Calculated properties

optB88-vdW predicts that Li2Pb2Se3 in C2/m has a lowest optical phonon frequency at Γ (imaginary shown as negative) of 48.36 1/cm.